rutile TiO2 (P42/mnm), Fe on Ti's site, charge +2, spin 2, about Cs symmetry, nucleus: Ti with 6 O at 1.86 to 2.08 Å, 2.98 Å from the atom with the most spin; DD-PBE0 on HSE06 geometries (remark: hardly checked against measurements for such a metal); isotropic ⁴⁷Ti hyperfine coupling a: -2.11 MHz; axial ⁴⁷Ti hyperfine coupling b (A∥ = a + 2b): -0.47 MHz